Q: What does HSE06 give for LiNbO3-type ZnTiO₃ (R3c)?
A: The theoretical energy gap is 4.6 eV.
When ZnTiO3 (R-3) is measured, the band gap is 3.1 eV.

Q: What does HSE06 give for In3PSb2 (P3m1)?
A: The electronic DOS in a window of about ±0.2 eV centered on the Fermi energy is 0.021 states/eV per atom.

Q: What does vdW-DF-cx give for Ge₄As₇N (R3) (with the lattice vectors of Si₄As₇N)?
A: The electronic DOS in a window of about ±0.4 eV centered on the Fermi energy is 0.267 states/eV per atom.

Task: estimate the r2SCAN result for AlSnSeS (Ima2).
Answer: mean atomic volume 25 A^3/atom

Q: What does OFR2 give for hcp Ru?
A: The theoretical energy gap is 0.0 eV.
Experimentally, it has a band gap of 0 eV (hexagonal, a metal, no gap).

Q: What does RPA@r²SCAN give for HfZrS3Se (Cm)?
A: The ΔHf is -1.7 eV atom⁻¹.

Task: estimate the PBEsol result for ordered Ga₀.₈₇₅Al₀.₁₂₅Sb (R3m).
Answer: lowest ω_opt(Γ) (< 0 if imaginary) 23.09 1/cm, mean phonon thermal conductivity κph at a temperature of 300 K 24.49 W m-1 K-1, phonon thermal conductivity κph in the plane normal to c at 300 K 25.72 W m-1 K-1, c-axis κ_lat at 300 K 22.02 W m-1 K-1 and directionally averaged lattice thermal conductivity at 300 K without isotope scattering 25.02 W m-1 K-1

Task: estimate the PBEsol result for Ti₆LiAs₂ (P-62m).
Answer: ΔHf -0.4 eV atom⁻¹

Q: What does r2SCAN give for Y₃AgO₆ (P2/m)?
A: The lowest ω_opt(Γ) (< 0 if imaginary) is -150.7 1/cm, the mean electronic dielectric constant ε∞ is 5.023 and the polarization-averaged long-wavelength refractive index is 2.241.

Task: estimate the TPSS result for Ca3BeN2O (P4/mmm) (remark: doubtful: it includes the strain energy of another functional's geometry).
Answer: ΔHf -1.6 eV atom⁻¹

Task: estimate the GW (G₀W₀@PBE) result for TaAl₃ (Pm-3m).
Answer: electronic DOS in a window of about ±0.2 eV centered on the Fermi energy 0.519 states/eV per atom and Fermi velocity averaged over the Fermi surface 5.980 10⁵ m/s

Q: What does HSE12s give for D03 Fe₃Ga (remark: doubtful: the run may have ended in a false, metastable or unconverged electronic or spin state; without LO-TO splitting)?
A: The highest-frequency Γ mode without LO–TO splitting is 246 1/cm.

Q: What does PBEsol give for stannite Cu₂ZnSnS₄ (+1.5% [100] uniaxial strain)?
A: The strain energy is 0.677 meV per atom and the uniaxial tensile stress (negative in compression) is 0.768 GPa.

Q: What does HSE06 give for AlB2P2Sb (P3m1) (remark: doubtful: it includes the strain energy of another functional's geometry)?
A: The ΔHf is -0.1 eV atom⁻¹.

Q: What does PBEsol+D3 give for Te₄As₃PCl₄ (P3m1)?
A: The mean atomic volume is 25 A^3/atom.

Q: What does GW (G₀W₀@r²SCAN) give for YAgHfS₄ (Imma)?
A: The theoretical smallest direct gap is 1.758 eV.

Q: What does r2SCAN give for NiPd₂Zn (Fm-3m) (with the lattice vectors of NiAu₂Zn)?
A: The net spin moment is 0.2 μ_B/atom.

Q: What does PBEsol give for ordered Zr₂Si₀.₅Ge₀.₅ (Imma)?
A: The ΔHf is -0.7 eV atom⁻¹.

Task: estimate the PBEsol result for Ta₃Pb (P4/mmm).
Answer: electronic DOS in a window of about ±0.2 eV centered on the Fermi energy 0.563 states/eV per atom and Fermi velocity averaged over the Fermi surface 4.122 10⁵ m/s

Task: estimate the TM result for Mg₄CuAl (I422).
Answer: mean atomic volume 19 A^3/atom

Task: estimate the SevenNet-0 (machine-learned potential) result for TaAsO5 (P4/n).
Answer: mean atomic volume 13 A^3/atom

Q: What does r2SCAN give for ordered Mg₀.₅Hg₀.₅SnP₂ (I-4)?
A: The theoretical smallest direct gap is 0.948 eV.

Task: estimate the HSE06 result for Mg₂Cd₂Hg₂TeS₅ (C2) (uniaxially strained by +3% along [010], zero transverse strain) (remark: without LO-TO splitting).
Answer: highest-frequency Γ mode without LO–TO splitting 327 1/cm

Q: What does r2SCAN give for LaNiO₃ (Imma)?
A: The unit-cell edge length a is 5.380 Å, the cell length b is 7.576 Å, the lattice parameter c is 5.453 Å, the D_calc is 7.340 g/cm^3, the nearest-neighbor distance averaged over all atoms is 2.026 Å and the shortest Ni–neighbor distance in the first coordination shell is 1.915 Å.
When LaNiO3 (rhombohedral, R-3c) is measured, the density is 7.219 g/cm³.

Q: What does PBEsol give for TaNb₂Au₆Al₃ (Cmmm)?
A: The lowest ω_opt(Γ) (< 0 if imaginary) is 64.75 1/cm.

Q: What does LDA give for Ca₂H₂BrI (P4mm)?
A: The lowest ω_opt(Γ) (< 0 if imaginary) is 76.57 1/cm, the mean electronic dielectric constant ε∞ is 4.789, the polarization-averaged long-wavelength refractive index is 2.188 and the linear birefringence (e-ray index minus o-ray index) is 0.002.

Task: estimate the HSE06 result for Cs2CaO2 (P-3m1).
Answer: theoretical smallest direct gap 2.454 eV

Q: What does PBEsol give for Ta₂TiW₅ (Pmm2) (remark: without LO-TO splitting)?
A: The highest-frequency Γ mode without LO–TO splitting is 316 1/cm.

Task: estimate the HSE06 result for Ru5Cu (P-62m).
Answer: mean atomic volume 13 A^3/atom

Q: What does r²SCAN+D3(BJ) give for SnGe₂S₅Te (P1) (remark: without LO-TO splitting)?
A: The highest-frequency Γ mode without LO–TO splitting is 356 1/cm.

Q: What does r2SCAN give for Sr₅MgO₆ (C2/m) (ε_biax = +3% in the (100) plane, all other strains zero) (remark: without LO-TO splitting)?
A: The highest-frequency Γ mode without LO–TO splitting is 434 1/cm.

Task: estimate the GW (G₀W₀@PBEsol) result for stannite Cu₂CdSiTe₄ (ε_biax = +1.5% in the (001) plane, all other strains zero).
Answer: theoretical energy gap 0.8 eV